Calculated properties

gaseous MoCl(CO)4, name: tetracarbonylchloromolybdenum / G0W0@ωB97X-D3(BJ)//ωB97X-D3(BJ) (remark: not checked against measurements) / binding energy of occupied level 1 (counted from the highest, with levels of like energy grouped): 8.3 eV / binding energy of occupied level 2 (counted from the highest, with levels of like energy grouped): 8.7 eV / binding energy of occupied level 3 (counted from the highest, with levels of like energy grouped): 9.0 eV / binding energy of occupied level 4 (counted from the highest, with levels of like energy grouped): 11.2 eV / binding energy of occupied level 5 (counted from the highest, with levels of like energy grouped): 11.2 eV / binding energy of occupied level 6 (counted from the highest, with levels of like energy grouped): 11.5 eV
gaseous SOF3, name: trifluorooxosulfur / G0W0@ωB97X-D3(BJ)//ωB97X-D3(BJ) (remark: not checked against measurements) / binding energy of occupied level 1 (counted from the highest, with levels of like energy grouped): 11.8 eV / binding energy of occupied level 2 (counted from the highest, with levels of like energy grouped): 14.0 eV / binding energy of occupied level 3 (counted from the highest, with levels of like energy grouped): 14.4 eV / binding energy of occupied level 4 (counted from the highest, with levels of like energy grouped): 14.9 eV / binding energy of occupied level 5 (counted from the highest, with levels of like energy grouped): 16.1 eV / binding energy of occupied level 6 (counted from the highest, with levels of like energy grouped): 16.5 eV
gaseous TiH2Cl, name: chlorodihydridotitanium / G0W0@ωB97X-D3(BJ)//ωB97X-D3(BJ) (remark: not checked against measurements) / binding energy of occupied level 1 (counted from the highest, with levels of like energy grouped): 9.3 eV / binding energy of occupied level 2 (counted from the highest, with levels of like energy grouped): 11.0 eV / binding energy of occupied level 3 (counted from the highest, with levels of like energy grouped): 11.6 eV / binding energy of occupied level 4 (counted from the highest, with levels of like energy grouped): 11.7 eV / binding energy of occupied level 5 (counted from the highest, with levels of like energy grouped): 12.3 eV / binding energy of occupied level 6 (counted from the highest, with levels of like energy grouped): 13.3 eV
gaseous GaCl(OMe), name: chloro(methoxo)gallium / G0W0@ωB97X-D3(BJ)//ωB97X-D3(BJ) (remark: not checked against measurements) / binding energy of occupied level 1 (counted from the highest, with levels of like energy grouped): 8.9 eV / binding energy of occupied level 2 (counted from the highest, with levels of like energy grouped): 10.9 eV / binding energy of occupied level 3 (counted from the highest, with levels of like energy grouped): 11.2 eV / binding energy of occupied level 4 (counted from the highest, with levels of like energy grouped): 11.8 eV / binding energy of occupied level 5 (counted from the highest, with levels of like energy grouped): 11.9 eV / binding energy of occupied level 6 (counted from the highest, with levels of like energy grouped): 11.9 eV
gaseous ZrCpMe2, name: (cyclopentadienyl)dimethylzirconium / G0W0@ωB97X-D3(BJ)//ωB97X-D3(BJ) (remark: not checked against measurements) / binding energy of occupied level 1 (counted from the highest, with levels of like energy grouped): 6.2 eV / binding energy of occupied level 2 (counted from the highest, with levels of like energy grouped): 8.6 eV / binding energy of occupied level 3 (counted from the highest, with levels of like energy grouped): 9.3 eV / binding energy of occupied level 4 (counted from the highest, with levels of like energy grouped): 9.5 eV / binding energy of occupied level 5 (counted from the highest, with levels of like energy grouped): 13.1 eV / binding energy of occupied level 6 (counted from the highest, with levels of like energy grouped): 13.4 eV
gaseous Hf(MeCp)(NMe2)2, name: bis(dimethylamido)(methylcyclopentadienyl)hafnium / G0W0@ωB97X-D3(BJ)//ωB97X-D3(BJ) (remark: not checked against measurements) / binding energy of occupied level 1 (counted from the highest, with levels of like energy grouped): 5.4 eV / binding energy of occupied level 2 (counted from the highest, with levels of like energy grouped): 7.8 eV / binding energy of occupied level 3 (counted from the highest, with levels of like energy grouped): 8.2 eV / binding energy of occupied level 4 (counted from the highest, with levels of like energy grouped): 8.6 eV / binding energy of occupied level 5 (counted from the highest, with levels of like energy grouped): 8.9 eV / binding energy of occupied level 6 (counted from the highest, with levels of like energy grouped): 10.9 eV
gaseous Cu(acac)(C2Me2), name: (acetylacetonato)(2-butyne)copper / G0W0@ωB97X-D3(BJ)//ωB97X-D3(BJ) (remark: not checked against measurements) / binding energy of occupied level 1 (counted from the highest, with levels of like energy grouped): 8.0 eV / binding energy of occupied level 2 (counted from the highest, with levels of like energy grouped): 8.1 eV / binding energy of occupied level 3 (counted from the highest, with levels of like energy grouped): 8.8 eV / binding energy of occupied level 4 (counted from the highest, with levels of like energy grouped): 9.0 eV / binding energy of occupied level 5 (counted from the highest, with levels of like energy grouped): 9.3 eV / binding energy of occupied level 6 (counted from the highest, with levels of like energy grouped): 10.2 eV
gaseous FeI(CO)3, name: tricarbonyliodoiron / G0W0@ωB97X-D3(BJ)//ωB97X-D3(BJ) (remark: not checked against measurements; a ground state's spin is unsure) / binding energy of occupied level 1 (counted from the highest, with levels of like energy grouped): 8.5 eV / binding energy of occupied level 2 (counted from the highest, with levels of like energy grouped): 8.5 eV / binding energy of occupied level 3 (counted from the highest, with levels of like energy grouped): 8.7 eV / binding energy of occupied level 4 (counted from the highest, with levels of like energy grouped): 8.7 eV / binding energy of occupied level 5 (counted from the highest, with levels of like energy grouped): 8.8 eV / binding energy of occupied level 6 (counted from the highest, with levels of like energy grouped): 9.3 eV
gaseous TiCl3(StBu), name: (tert-butanethiolato)trichlorotitanium / G0W0@ωB97X-D3(BJ)//ωB97X-D3(BJ) (remark: not checked against measurements) / binding energy of occupied level 1 (counted from the highest, with levels of like energy grouped): 9.7 eV / binding energy of occupied level 2 (counted from the highest, with levels of like energy grouped): 10.6 eV / binding energy of occupied level 3 (counted from the highest, with levels of like energy grouped): 11.5 eV / binding energy of occupied level 4 (counted from the highest, with levels of like energy grouped): 11.6 eV / binding energy of occupied level 5 (counted from the highest, with levels of like energy grouped): 12.0 eV / binding energy of occupied level 6 (counted from the highest, with levels of like energy grouped): 12.0 eV
gaseous IrMeF2, name: difluoro(methyl)iridium / G0W0@ωB97X-D3(BJ)//ωB97X-D3(BJ) (remark: not checked against measurements) / binding energy of occupied level 1 (counted from the highest, with levels of like energy grouped): 9.5 eV / binding energy of occupied level 2 (counted from the highest, with levels of like energy grouped): 9.8 eV / binding energy of occupied level 3 (counted from the highest, with levels of like energy grouped): 10.3 eV / binding energy of occupied level 4 (counted from the highest, with levels of like energy grouped): 10.5 eV / binding energy of occupied level 5 (counted from the highest, with levels of like energy grouped): 10.8 eV / binding energy of occupied level 6 (counted from the highest, with levels of like energy grouped): 10.8 eV
gaseous Mo(NMe2)4, name: tetrakis(dimethylamido)molybdenum / G0W0@ωB97X-D3(BJ)//ωB97X-D3(BJ) (remark: not checked against measurements) / binding energy of occupied level 1 (counted from the highest, with levels of like energy grouped): 5.4 eV / binding energy of occupied level 2 (counted from the highest, with levels of like energy grouped): 7.7 eV / binding energy of occupied level 3 (counted from the highest, with levels of like energy grouped): 8.0 eV / binding energy of occupied level 4 (counted from the highest, with levels of like energy grouped): 9.5 eV / binding energy of occupied level 5 (counted from the highest, with levels of like energy grouped): 11.1 eV / binding energy of occupied level 6 (counted from the highest, with levels of like energy grouped): 11.5 eV
gaseous TaO(OMe)3, name: trimethoxooxotantalum / G0W0@ωB97X-D3(BJ)//ωB97X-D3(BJ) (remark: not checked against measurements) / binding energy of occupied level 1 (counted from the highest, with levels of like energy grouped): 10.8 eV / binding energy of occupied level 2 (counted from the highest, with levels of like energy grouped): 11.2 eV / binding energy of occupied level 3 (counted from the highest, with levels of like energy grouped): 12.1 eV / binding energy of occupied level 4 (counted from the highest, with levels of like energy grouped): 12.3 eV / binding energy of occupied level 5 (counted from the highest, with levels of like energy grouped): 15.6 eV / binding energy of occupied level 6 (counted from the highest, with levels of like energy grouped): 15.6 eV